[r2SCAN with HSE06 band edges] La₃CuSiS₇ (space group P6₃), substitutional F on the S site, site 6c at 0.12 0.59 0.28: (+1/-1) defect level above the top of the valence band = 2.27 eV, (+1/-1) defect level below the bottom of the conduction band = 0.40 eV
[DFT-HSE06] Bi₃Ga₅O₁₂ (space group Ia-3d), substitutional vanadium on the Ga site, site 24d at 0.38 0 0.25 (remark: further charges may be stable): (+2/+1) defect level above the top of the valence band = 2.04 eV, (+2/+1) defect level below the bottom of the conduction band = 2.37 eV, (+1/0) defect level above the top of the valence band = 2.44 eV, (+1/0) defect level below the bottom of the conduction band = 1.97 eV
[DFT-HSE06] Rb₂CuTaSe₄ (space group Fddd), substitutional Co on the Ta site: (-2/-3) defect level above the top of the valence band = 2.90 eV, (-2/-3) defect level below the bottom of the conduction band = 0.01 eV
[DFT-HSE06] tetragonal YNbO₄ (space group I4₁/a), Nb vacancy: (-1/-2) defect level above the top of the valence band = 2.24 eV, (-1/-2) defect level below the bottom of the conduction band = 3.22 eV
[DFT-HSE06] CdZn₂Te₃ (space group Cc), Te-on-Zn antisite, site 4a at 0.0 0.42 0.0: (+2/+1) defect level above the top of the valence band = 0.20 eV, (+2/+1) defect level below the bottom of the conduction band = 1.82 eV, (+1/0) defect level above the top of the valence band = 0.53 eV, (+1/0) defect level below the bottom of the conduction band = 1.48 eV, (0/-1) defect level above the top of the valence band = 1.47 eV, (0/-1) defect level below the bottom of the conduction band = 0.54 eV
[DFT-HSE06] monoclinic Ga₂O₃, Ga vacancy complexed with substitutional Ge on the Ga site: (0/-2) defect level above the top of the valence band = 1.58 eV, (0/-2) defect level below the bottom of the conduction band = 2.60 eV
[DD-RSH-CAM] AgHg2GaS4 (space group I-42m), Mn on Ga's site: (+1/0) defect level above the top of the valence band = 0.11 eV, (+1/0) defect level below the bottom of the conduction band = 1.42 eV, (0/-1) defect level above the top of the valence band = 0.33 eV, (0/-1) defect level below the bottom of the conduction band = 1.19 eV
[DD-RSH-CAM] MgHgS₂ (space group P3m1), S vacancy, site 1a at 0 0 0.63: (+2/0) defect level above the top of the valence band = 1.42 eV, (+2/0) defect level below the bottom of the conduction band = 0.88 eV
[DD-RSH-CAM] NaCl-type SrSe, substitutional O on the Se site (remark: further charges may be stable): (+2/0) defect level above the top of the valence band = 0.61 eV, (+2/0) defect level below the bottom of the conduction band = 3.12 eV
[r2SCAN with HSE06 band edges] HgCdO₂ (space group C2/m), O vacancy (remark: further charges may be stable; The perfect crystal gains by a distortion that a defect or a carrier set off in another calculation, so it is probably unstable at 0 K, and these numbers are for the undistorted form): (+1/0) defect level above the top of the valence band = 0.71 eV, (+1/0) defect level below the bottom of the conduction band = 1.22 eV
[DD-RSH-CAM] CsBiF₆ (space group R-3), substitutional Sn on the Bi site (remark: further charges may be stable): (0/-1) defect level above the top of the valence band = 4.86 eV, (0/-1) defect level below the bottom of the conduction band = 4.20 eV
[r2SCAN with HSE06 band edges] Mg2CdO3 (space group P-3m1), interstitial H: (+1/0) defect level above the top of the valence band = 3.62 eV, (+1/0) defect level below the bottom of the conduction band = 0.03 eV
[r2SCAN with HSE06 band edges] Ba₃As₂P₄O₁₆ (space group C2/c), substitutional C on the O site, site 8f at 0.16 0.43 0.34: (+2/+1) defect level above the top of the valence band = 1.43 eV, (+2/+1) defect level below the bottom of the conduction band = 4.74 eV, (+1/0) defect level above the top of the valence band = 2.61 eV, (+1/0) defect level below the bottom of the conduction band = 3.56 eV, (0/-1) defect level above the top of the valence band = 3.29 eV, (0/-1) defect level below the bottom of the conduction band = 2.88 eV
[r2SCAN with HSE06 band edges] grossite (CaAl₄O₇), interstitial Al (remark: further charges may be stable): (+3/+1) defect level above the top of the valence band = 4.19 eV, (+3/+1) defect level below the bottom of the conduction band = 1.64 eV
[DD-RSH-CAM] SbS2 (space group C2/m), S vacancy, site 4i at 0.42 0 0.45: (0/-2) defect level above the top of the valence band = 1.23 eV, (0/-2) defect level below the bottom of the conduction band = 0.50 eV
[DFT-HSE06] YCuTeS (space group P2₁/c), substitutional F on the S site: (+1/0) defect level above the top of the valence band = 1.13 eV, (+1/0) defect level below the bottom of the conduction band = 0.00 eV